Simulation summary

Calculations on a neutral Ac vacancy in Ba3Ac (P63/mmc) (24-atom cell, Ba-rich) with r2SCAN+D3(BJ) yield a formation enthalpy of 1.02 eV.
Calculations on a neutral Zn vacancy in Tl2ZnGeSe4 (I-42m, No. 121) (32-atom cell, from the pure elements) with MACE-MPA-0 (machine-learned potential) yield a formation enthalpy of 2.08 eV.